Q: What does SCAN give for LaRu2Ge2 [I4/mmm] (-2% biaxial strain in the (110) plane)?
A: The density of states within about 0.2 eV of the Fermi level is 0.422 states/eV per atom.